DFT results

UCu$_{2}$As$_{2}$ (P$\bar{3}$m1), neutral vacancy on the Cu sublattice ($\mathrm{V_{Cu}}$), vs. pure elements, 30 atoms/cell
functional: rVV10
remark: doubtful: it includes the strain energy of another functional's geometry
defect formation enthalpy ΔH$_{f}$: 0.39 eV